{"compound": "AlN(10-10), with one OH on each top Al and one H on each top N", "system": "band of the bend of OH bonded to Al and Hf (the higher in wavenumber of 2 such; one mode per cell) at the reacting site after the step O-H* + Hf(NMe2)4 → O-Hf(NMe2)3* + HNMe2, 0.9 nm² cell", "method": "DFT (PBEsol)", "remark": "not checked against measurements; the product may have lower forms", "out-of-plane IR intensity per cell [km/mol]": 25}
{"compound": "[Zn(C7H4O3)(H2O)4] in aqueous solution", "system": "octahedral, singlet, ligand bound by 1 carboxyl O and 1 phenolic O; ligand, in any protonation state: salicylate", "method": "ωB97M-V/SMD//B3LYP-D4 with no outer waters", "energy of the highest occupied molecular orbital [eV]": -7.892, "ε_LUMO (orbital may be diffuse) [eV]": 0.452, "gas-to-solution transfer energy (continuum solvent model) [kJ mol⁻¹]": -276.4, "dipole moment [D]": 21.88}
{"compound": "diffusion of the interstitial F along the Σ5 (210)[001] symmetric tilt grain boundary in fluorite NiSi2", "method": "DFT (r2SCAN)", "remark": "not checked against measurements; some host atoms leave their sites in the lowest form", "migration energy barrier in the [001] direction [eV]": 1.33, "migration energy barrier in the [1-20] direction [eV]": 1.33, "migration barrier along the easiest direction, referenced to bulk [eV]": 0.35, "migration barrier in the easiest direction minus the bulk's, plus the segregation energy [eV]": -1.78}
{"compound": "breaking of the In-P bond in a cluster model of InP, In(OH)2(H2O)-PH2, on reaction with OH⁻ in the aqueous phase", "system": "1 M etchant, +4 explicit H2O, hydrolytic cleavage", "method": "r2SCAN-D4/SMD//B3LYP-D4", "remark": "this method missed its lab check; includes the metal's uptake of water; the metal may hold too few waters", "ΔGRC relative to isolated reactants (T = 25 °C) [kJ mol⁻¹]": -46.0, "ΔG_TS1 vs. separate reactants (In-P breaking, 25 °C) [kJ mol⁻¹]": 51.8, "free energy of the intermediate referenced to the isolated reactants, bond broken with no new group other than water on the metal, T = 25 °C [kJ mol⁻¹]": 41.8, "relative Gibbs energy of TS2 (hydrogen transfer, 25 °C, separated reactants as zero) [kJ mol⁻¹]": 40.5, "relative Gibbs energy of the post-reaction complex (25 °C, separated reactants as zero) [kJ mol⁻¹]": -9.1}